First-principles data

Crystal  Space group  System  Functional  Result
Mg-Rh-Au-Cu compound Mg4Rh2AuCu  R-3m  neutral Vac_Mg (14-fold site), 32-atom supercell, referenced to the pure elements  PBEsol  defect formation energy 2.5 eV
Pd-Al compound PdAl2  -  (110) slab, thickness ~15 Å, Ga replacing the outermost Al atoms  r2SCAN  mean density of states in a window of roughly ±0.2 eV centred on E_F 0.382 states/eV per atom
Ga3B2P3Sb2  R3m  -  PBEsol  cell volume per atom 19 Å^3/atom
Ge3Si7C2  Cm  -  GFN1-xTB (tight binding)  mean density of states in a window of roughly ±0.4 eV centred on E_F 0.083 states/eV per atom